{"formula": "BaSrCuGeSi2", "sg": "Fmmm", "xc": "r²SCAN", "states at the Fermi level [per eV per atom]": 0.15}
{"formula": "MoAl6", "sg": "Cmcm", "xc": "r²SCAN", "states at the Fermi level [per eV per atom]": 0.37}
{"formula": "Pd5AuTe", "sg": "P4/mmm", "xc": "r²SCAN", "states at the Fermi level [per eV per atom]": 0.46}
{"formula": "MgTiCo4", "sg": "F-43m", "xc": "r²SCAN", "states at the Fermi level [per eV per atom]": 1.14}
{"formula": "Ba2Ca8Mg", "sg": "P4/mmm", "xc": "r²SCAN", "states at the Fermi level [per eV per atom]": 0.92}
{"formula": "NiRh2S4", "sg": "Imma", "xc": "r²SCAN", "states at the Fermi level [per eV per atom]": 0.47}
{"formula": "Fe4CoAl", "sg": "P4/mmm", "xc": "r²SCAN", "states at the Fermi level [per eV per atom]": 0.59}
{"formula": "CaPtGe", "sg": "Pnma", "xc": "r²SCAN", "states at the Fermi level [per eV per atom]": 0.41}
{"formula": "ScPdCu4", "sg": "F-43m", "xc": "r²SCAN", "states at the Fermi level [per eV per atom]": 0.70}
{"formula": "MgZrRhGa", "sg": "F-43m", "xc": "r²SCAN", "states at the Fermi level [per eV per atom]": 0.54}
{"formula": "FeAl (iron monoaluminide)", "sg": "P4/mmm", "xc": "r²SCAN", "states at the Fermi level [per eV per atom]": 0.50}
{"formula": "CaPt2Si", "sg": "Pnma", "xc": "r²SCAN", "states at the Fermi level [per eV per atom]": 0.31}
{"formula": "Na2PdPb", "sg": "C2/m", "xc": "r²SCAN", "states at the Fermi level [per eV per atom]": 0.42}
{"formula": "MnCoAl2", "sg": "P4/mmm", "xc": "r²SCAN", "states at the Fermi level [per eV per atom]": 0.34}
{"formula": "ordered ZrGe0.25Si0.75", "sg": "Pm", "xc": "r²SCAN", "states at the Fermi level [per eV per atom]": 0.21}
{"formula": "La4NiAl12", "sg": "Im-3m", "xc": "r²SCAN", "states at the Fermi level [per eV per atom]": 0.28}